Simulation summary

According to HSE06@PBE, tetragonal ordered Ga0.5Al0.5As (P-4m2) (lattice fixed to that of GaAlP2) has a computed smallest direct gap of 1.940 eV.
According to HSE06@PBE, rock-salt CaS (Fm-3m) has a computed smallest direct gap of 4.417 eV. As measured, it has a smallest direct gap of 5.3 eV.
At the DFT-HSE06 level, hexagonal-diamond Ge (P63/mmc) (at 6 GPa) shows a computed smallest direct gap of 0.517 eV.
According to PW91, antifluorite disodium telluride has a computed smallest direct gap of 1.986 eV.